Calculations on a reaction intermediate of ZnCl2 + AlH(CH3)2 → ZnHCl + Al(CH3)2Cl (ligand exchange, gas phase) (singlet, with both the old and the new bonds) with ωB97M-V//ωB97X-D3(BJ) (remark: not checked against measurements) yield an enthalpy at 298 K relative to the separated reactants of -130.4 kJ/mol.

With r2SCAN-D4//ωB97X-D3(BJ), we obtain for the product complex of the gas-phase reaction Si(CH3)3(OCH3) + Si(O)(OSiH3)3 → Si(CH3)3(OCH2) + Si(OH)(OSiH3)3 (doublet; second reactant: a molecular model of a non-bridging oxygen, which is an Si-O radical; surface modeled: silica) (remark: not checked against measurements) an enthalpy at 298 K relative to the separated reactants of -147.0 kJ/mol.

With r2SCAN-D4//ωB97X-D3(BJ), we obtain for the reactant complex of the gas-phase silylation Ta(CH3)3Cl2 + Si2H6 → Ta(SiH3)(CH3)3Cl + SiH3Cl (singlet) (remark: not checked against measurements) an enthalpy at 298 K relative to the separated reactants of -5.4 kJ/mol.

Calculations on the reactant complex of the gas-phase ligand exchange Ir(C2H4)2Cp + AlH3 → IrH(C2H4)2 + AlH2Cp (singlet) with ωB97M-V//ωB97X-D3(BJ) (remark: not checked against measurements) yield an enthalpy at 298 K relative to the separated reactants of -81.4 kJ/mol.

Calculations on an intermediate minimum on the potential energy surface for the gas-phase oxidative addition CuCl + SiH4 → CuH(SiH3)Cl (singlet, with both the old and the new bonds) with r2SCAN-D4//ωB97X-D3(BJ) (remark: not checked against measurements) yield an enthalpy at 298 K relative to the separated reactants of -119.1 kJ/mol.

With PBE0-D3(BJ)//ωB97X-D3(BJ), we obtain for the complex between the products Mo(NH2)Cl4 and SiCl(NH2)3 of the gas-phase reaction of MoCl5 with Si(NH2)4 (doublet; second reactant: a molecular model of an amino group; surface modeled: silicon nitride) (remark: not checked against measurements) an enthalpy at 298 K relative to the separated reactants of -139.4 kJ/mol.

Calculations on the reactant complex (RC) for the ligand-exchange reaction In(CH3)3 + SiH3N(CH3)2 → In(N(CH3)2)(CH3)2 + SiH3CH3 in the gas phase (singlet) with ωB97M-V//ωB97X-D3(BJ) (remark: not checked against measurements) yield an enthalpy at 298 K relative to the separated reactants of -63.0 kJ/mol.

Calculations on the post-reaction complex of the ligand exchange GeCl4 + Al(C2H5)3 → GeCl3CH2CH3 + Al(C2H5)2Cl in the gas phase (singlet) with ωB97M-V//ωB97X-D3(BJ) (remark: not checked against measurements) yield an enthalpy at 298 K relative to the separated reactants of -182.0 kJ/mol.